WNi4 (I4/m), -2% uniaxial strain along [100] / r²SCAN / lowest q = 0 optical phonon frequency ν_opt (minus sign if imaginary): 180.0 1/cm
AgCuSr (P-6m2, no. 187) / optB88-vdW / lowest q = 0 optical phonon frequency ν_opt (minus sign if imaginary): 93.10 1/cm
Ga6PdCa (P4/mmm, no. 123) / MACE-MPA-0 (machine-learned potential) (remark: without LO-TO splitting) / highest Γ-point phonon frequency: 225 1/cm
WZrSi (Ima2, no. 46) / WC / atomic volume: 16 Å³ per atom
Ga3InNAs3 (Amm2) / HSE06 / formation enthalpy: -0.1 eV/atom
Nb2TaSi2 (P4/mbm, no. 127) / r²SCAN / formation enthalpy: -0.7 eV/atom
Pd2CuAl (Cmmm) / LDA / computed VBM–CBM gap: 0.0 eV
cubic ZrMgF6 / r²SCAN0 / computed lowest direct bandgap: 10.46 eV
Ag2CaGeS4 (I222, no. 23) / PET-OMat-S (machine-learned potential) / isotropic shear modulus μ (Hill approximation): 9.90 GPa / Young's modulus (Voigt–Reuss–Hill average): 26.77 GPa / Poisson's ratio (Voigt–Reuss–Hill average): 0.352 / vL (polycrystal): 3.231 km/s / speed of sound (shear waves, polycrystal): 1.542 km/s / θD^el: 182.2 K
NiO2F2 (P-1), +2.4% uniaxial strain along [010], other dimensions held / MS-B86bl / computed lowest direct bandgap: 1.052 eV
Rb2TeCl4I2 (I4/m, no. 87) / LAK / computed VBM–CBM gap: 2.2 eV
MgSeF (C2/m) / PBEsol / lowest q = 0 optical phonon frequency ν_opt (minus sign if imaginary): 84.85 1/cm